double perovskite La₂LiO₆Re | r2SCAN | electron effective mass 10.00 m0
Ag₂Br₆Rh [P3̄1m, no. 162] | HSE06 | max. abs. magnetic moment per Ag atom (within atomic spheres) 0.13 Bohr magnetons
BaPdBi [P-6m2] | r2SCAN+rVV10 | ε1 at 633 nm 0.71 | imaginary part of the relative permittivity at 633 nm 15
Ba₃Ge₄O₁₄Sc₂ [C2, no. 5] | r2SCAN | energy separation between the two highest valence bands 0.22 eV
Ba₂KO₆Tc [P2₁/c, no. 14] | r2SCAN | number of 3p electrons per potassium atom in filled states 5.9 | band center ε_3p − E_VBM of occupied K states -11.51 eV | number of 5p electrons per barium atom in filled states 5.9 | band center ε_5p − E_VBM of occupied Ba states -10.61 eV | number of 4d electrons per technetium atom in filled states 4.2 | band center ε_4d − E_VBM of occupied Tc states -4.49 eV
Cs₂F₄OTe [Cmcm, no. 63] | r2SCAN | number of 5p electrons per cesium atom in filled states 6.0 | band center ε_5p − E_VBM of occupied Cs states -5.77 eV | number of 5s electrons per tellurium atom in filled states 1.4 | band center ε_5s − E_VBM of occupied Te states -7.07 eV | number of 5p electrons per tellurium atom in filled states 1.7 | band center ε_5p − E_VBM of occupied Te states -3.53 eV
Cd₂Na₃O₆Ru [C2/m, no. 12] | r2SCAN | ΔEf -1.5 eV per atom
AgF₆Na₂Pb [R3, no. 146] | r2SCAN | nearest-neighbour bond length d(Na–F) 2.26 Å | nearest-neighbour bond length d(Pb–F) 2.30 Å | nearest-neighbour bond length d(Ag–F) 2.33 Å
Au₃Pd₆Sb [P2₁/m, no. 11] | r2SCAN | density of states at the Fermi energy 0.34 per eV per atom
NiCu14Si [Amm2] | r2SCAN | resistivity–mean free path product along the worst axis 11.0 ×10⁻¹⁶ Ω m²
Hf4Pd15In [P4/mmm] | r2SCAN | Drude plasma frequency 2.59 eV | RMS Fermi velocity 6.63 ×10⁵ m/s | figure of merit ρ0λ 52.9 ×10⁻¹⁶ Ω m² | smallest intraband plasma frequency 2.30 eV | maximum plasma frequency 2.72 eV | resistivity–mean free path product along the best axis 44.3 ×10⁻¹⁶ Ω m²
Br₆CsMoTl [P3̄1c, no. 163] | r2SCAN+U+rVV10 | net magnetic moment μ 0.2 μB per atom
Al₃Cs₂F₁₂Tl [R3̄m, no. 166] | HSE06 | theoretical electronic band gap 7.0 eV
CsIn2AcBr6 [R3] | r2SCAN+rVV10 | ΔEf -1.6 eV per atom
Au₄Ca₂CuGa₃ [P4̄m2, no. 115] | r2SCAN | hyperbolic bandwidth 0.00 eV | average imaginary part of the interband relative permittivity (800–2500 nm) 33
Nb₃O₁₀Pb₂Rb [P4/mmm, no. 123] | r2SCAN | electron effective mass 0.47 m0